[PBEsol] trigonal nickel oxide NiO (space group P3m1, #156): density of states within about 0.2 eV of the Fermi level = 0.955 states/eV per atom, spin polarisation near the Fermi level = -40.21 %, largest spin moment on one atom = 1.360 μB; vs measured: NiO (phase not stated): ordered moment 1.9 μB (for Ni, antiferromagnetic ordered phase)
[r2SCAN] Pt2Al (space group Fm-3m): density of states within about 0.2 eV of the Fermi level = 0.309 states/eV per atom, mean Fermi velocity = 10.04 10⁵ m/s, shear modulus (Hill average) = 60.08 GPa, Young's modulus (Hill average) = 163.0 GPa, elastic constant C11 = 297.3 GPa, elastic constant C12 = 136.4 GPa
[r2SCAN] hexagonal intermetallic Cd2LaZn3 (space group P6/mmm, #191), lattice fixed to that of Mg2LaZn3: mean distance to the nearest neighbour = 2.835 Å, mean distance from the Cd site to its 6 nearest neighbours = 2.751 Å
[PET-OMat-S (machine-learned potential)] tetragonal ordered MgMnSi0.75Ge0.25 (space group I4mm, #107), +1.5% strain along [110], no Poisson relaxation (remark: not the ground state; without LO-TO splitting): highest zone-center phonon = 351 cm⁻¹
[PET-MAD-S 1.6 (machine-learned potential)] tetragonal ordered LiIn0.5Al0.5S2 (space group I-42m, #121): bulk modulus = 47 GPa
[r2SCAN] trigonal ordered Mg0.5Cd0.5S (space group P3m1, #156): lowest optical phonon at the zone centre (negative if imaginary) = 64.42 cm⁻¹
[DD-r2SCANH+SOC] 2H-YCuO2 (space group P63/mmc): computed band gap = 4.56 eV; vs measured: YCuO2 (phase not stated): optical gap 3.5 eV
[PET-OMat-S (machine-learned potential)] orthorhombic intermetallic V6AlZn (space group Amm2, #38): bulk modulus = 154 GPa